NiRuSi4 (space group P4/mmm, No. 123)
functional: PBE
near-Fermi-level density of states (DOS, window half-width ≈ 0.2 eV): 0.360 states/eV per atom

CoSi2TiZr (space group I-4m2, No. 119), (100)-oriented surface, 5.7 Å thick film
functional: PBE
near-Fermi-level density of states (DOS, window half-width ≈ 0.2 eV): 0.846 states/eV per atom
DOS spin polarization near E_F: -3.74 %
maximum site-projected spin moment: 0.549 μ_B

B2CoFe (space group P2_1/m, No. 11), (010)-oriented surface, 7.5 Å thick film
functional: PBE
near-Fermi-level density of states (DOS, window half-width ≈ 0.2 eV): 0.607 states/eV per atom
DOS spin polarization near E_F: -59.35 %
maximum site-projected spin moment: 1.851 μ_B

MoTaW (space group Fmm2, No. 42), (100)-oriented surface, 7.9 Å thick film
functional: r2SCAN
near-Fermi-level density of states (DOS, window half-width ≈ 0.2 eV): 0.912 states/eV per atom

AgAl2Cu2Ni (space group P4mm, No. 99), (110)-oriented surface, 8.6 Å thick film
functional: PBE
remark: doubtful
near-Fermi-level density of states (DOS, window half-width ≈ 0.2 eV): 0.347 states/eV per atom

PtSe3TeTi (space group Pm, No. 6)
functional: r2SCAN+D3(BJ)
near-Fermi-level density of states (DOS, window half-width ≈ 0.2 eV): 0.117 states/eV per atom

TaN (space group P-62m), (10-11) surface, 4.9 Å film
functional: PBEsol
near-Fermi-level density of states (DOS, window half-width ≈ 0.2 eV): 0.319 states/eV per atom

MoN2Ta (space group P-3m1, No. 164), (10-10)-oriented surface, 7.4 Å thick film
functional: PBE
near-Fermi-level density of states (DOS, window half-width ≈ 0.2 eV): 0.442 states/eV per atom

Fe3Ga, (110) film, about 8 Å thick
functional: revPBE
near-Fermi-level density of states (DOS, window half-width ≈ 0.2 eV): 0.913 states/eV per atom
DOS spin polarization near E_F: -39.80 %
maximum site-projected spin moment: 2.546 μ_B

CoFe, thin (110)-oriented layer, roughly 12 Å in thickness, outermost Fe sites occupied by Pt
functional: PBE
near-Fermi-level density of states (DOS, window half-width ≈ 0.2 eV): 0.789 states/eV per atom
DOS spin polarization near E_F: -43.81 %
maximum site-projected spin moment: 2.712 μ_B

Ag (space group Fm-3m), (001) surface, 12.2 Å film
functional: r2SCAN
near-Fermi-level density of states (DOS, window half-width ≈ 0.2 eV): 0.255 states/eV per atom

Ga2GePbTe2 (space group C2/m, No. 12), isolated sheet, 2-layer
functional: rev-vdW-DF2
near-Fermi-level density of states (DOS, window half-width ≈ 0.2 eV): 0.079 states/eV per atom

Co3Pd2, (001) film, about 8 Å thick ({210} on the underlying cubic axes), with Ag for the outermost Pd
functional: WC
near-Fermi-level density of states (DOS, window half-width ≈ 0.2 eV): 1.096 states/eV per atom
DOS spin polarization near E_F: -70.04 %
maximum site-projected spin moment: 1.840 μ_B

B2 AlPd (space group Pm-3m, No. 221), (110)-oriented surface, 6.5 Å thick film
functional: PW91
near-Fermi-level density of states (DOS, window half-width ≈ 0.2 eV): 0.420 states/eV per atom

CuO2Sn (space group P4mm, No. 99)
functional: LDA
near-Fermi-level density of states (DOS, window half-width ≈ 0.2 eV): 0.450 states/eV per atom
average electron speed at the Fermi level: 3.414 10⁵ m/s

AuCuSb (space group Pmm2, No. 25), (010)-oriented surface, 10.5 Å thick film
functional: LDA
near-Fermi-level density of states (DOS, window half-width ≈ 0.2 eV): 0.339 states/eV per atom